Compound, Symmetry, System, Method, Remark, Result
splitting of chemisorbed HCl into chlorine and hydrogen adatoms on Mo(110) pre-covered by chlorine at 8.0 atoms/nm², -, A = 1.12 nm², harmonic transition-state theory on r²SCAN+rVV10//rev-vdW-DF2, "the same calculation in rev-vdW-DF2 missed its lab check on clean surfaces' barriers; an adsorbed state may be short-lived; the layer rearranges into a higher form than its reference, and a lower one may exist; the saddle is mainly another motion than the bond's breaking", log10 of the rate constant of the forward reaction in s⁻¹ at 200 °C 6.5; log10 of the rate constant of the forward reaction in s⁻¹ at 300 °C 7.4; log10 of the rate constant of the forward reaction in s⁻¹ at 400 °C 8.0
one B atom on free-standing 1H-MoS2 monolayer containing one O_S substitution in the upper S sublayer, -, as landed from underneath, rev-vdW-DF2 on r²SCAN+rVV10 geometries, bonds of the sheet break open, net spin magnetisation 1 μ_B
amorphous indium gallium zinc oxide with an atomic ratio of In:Ga:Zn = 2:1:3, -, "O atom (bonded to 2 Ga and 2 Zn at 1.90 to 2.03 Å), quenched structure 7, no defects", r2SCAN, such values missed their lab check; a learned potential made the glass, oxygen-17 quadrupolar coupling C_Q -1.09 MHz; electric field gradient asymmetry parameter 0.83
SiO2 on the polar faces of 4H-SiC, -, C atom (bonded to 3 Si at 1.77 to 1.78 Å; 2.1 Å from the defect's centre; 5.7 Å into the 4H-SiC from the interface at the C face (000-1) of 4H-SiC) (the higher in binding energy of 2 such) at a Si vacancy (charge -3; spin moment 1 μB; 6.4 Å into the 4H-SiC from the interface at the C face (000-1) of 4H-SiC) in a stack, r²SCAN ΔSCF on HSE06 geometries, atoms' shifts narrowly missed their lab check; one small model of the interface; the mean of any spin-split line, C 1s BE shift (reference: mean peak position inside defect-free 4H-SiC) -3.03 eV
diamond (carbon), -, "substitutional barium impurity (BaC), net charge -2 per defect, number density 1 x 10^20/cm^3, scattering by free charge carriers excluded", r²SCAN + T-matrix and Boltzmann transport, this method missed its lab check on dopants that give free carriers, phonon heat conductivity at a temperature of 200 K 481 W m-1 K-1; phonon heat conductivity at a temperature of 400 K 352 W m-1 K-1; phonon heat conductivity at a temperature of 600 K 323 W m-1 K-1
iridium oxide (IrO2), P4_2/mnm, "vacancy-assisted gold migration, Ir-site species + V_Ir pair, chemical-potential range cut off by elemental precipitation or spontaneous vacancies, stability against other compounds not imposed", RPBE on r²SCAN geometries, the same calculation in r2SCAN missed its lab check; a structure wasn't relaxed in its final electronic state; diffusion in real samples may be far faster, diffusion activation energy at the equilibrium vacancy concentration under Ir-rich conditions 5.98 eV; diffusion activation energy at the equilibrium vacancy concentration under O-rich conditions 4.15 eV
"Cl-substituted α-quartz SiO2(0001) (7.0 O nm⁻² removed from the clean siloxane surface, 2 Cl added per O removed)", -, "reaction O(surface) + 2 HCl(g) → 2 Cl(surface) + H2O(g), cell area 1.44 nm²", rev-vdW-DF2//r²SCAN+rVV10, "not checked against measurements; a rebuilt layer, which a real surface needn't reach", mean reaction energy between zero coverage and this coverage -0.10 eV; mean reaction energy between 4.9 nm⁻² and this coverage 0.43 eV
perovskite SrHfO3 with 1 Ga_Hf and 1 Ta_Hf substitutions in 8 formula units, -, "stress-free P-1 structure, most stable ordering found, pseudocubic frame with a ≤ b ≤ c", r²SCAN+rVV10, this method missed its lab check, Δε_soft/ε_ion along a 0.07